First-principles data

formula	space group	method	remark	electron effective mass [m_e]
Ga2Al2As3Sb	Fmm2	PBEsol	-	0.13
NaAuHPS4	P1, triclinic	r2SCAN	doubtful	1.26
AgCdGaSe3	Cm, monoclinic	r2SCAN+D3(BJ)-ATM	-	0.08
Ir4As4Te3Se	R3	vdW-DF2	-	0.34